First-principles data

- Sr₄Al₅Ga in Amm2: DFT-HSE06 formation energy -0.27 eV/atom